## Co2LaTi2 in I4/mmm
r2SCAN results
net magnetic moment: 0.00 μB per atom